Simulation summary

## O vacancy with added NH near the interface of amorphous Al2O3 on amorphous InGaZnO4, 6.4 Å into the a-InGaZnO4 from interface 1
HSE results
remark: one site in one model; the passivant doesn't stay bonded at the defect; this method missed its lab check
a_iso (14N, atom with the most spin, q = +4): 13.8 MHz

## the gas-phase insertion SiH(N(CH3)2)3 + SiH2 → CH3N(CH3)Si(N(CH3)2)(SiH3)N(CH3)CH3
PW6B95-D3(BJ)//ωB97X-D3(BJ) results
remark: the same calculation in ωB97M-V missed its lab check on activation energies
activation enthalpy at 298 K relative to the separated reactants on the singlet surface: -84.8 kJ mol⁻¹

## Ca substituting for Al at the (01-12) twin boundary in corundum Al2O3, substituting on the most compressed Al site, charge -1, one solute atom per 0.98 nm²
r²SCAN results
remark: not checked against measurements; no finite-size charge correction
impurity segregation energy with respect to a substitutional lattice site in bulk Al2O3 (negative if bound): 0.27 eV

## rutile TiO2 with 2 Ti replaced by Ca and 2 oxygen vacancies in a supercell of 8 formula units, lowest arrangement found, stress-free, space group Ima2
r2SCAN+rVV10 results
remark: not checked against measurements; the rutile cell is probably only metastable; the rutile cell is partly reconstructed
effective coordination number (ECN) of calcium: 6.1
maximum deviation of calcium from its ideal crystallographic position: 0.38 angstrom
maximum deviation of oxygen from its ideal crystallographic position: 0.50 angstrom